DFT results

A substitutional niobium impurity at the titanium site (site 1 of 3) in trigonal VTa₄Ti₃C₄ in P3m1 (substitution level 1/12) was studied in DFT-HSE06, where its substitution energy equals 0.0 eV.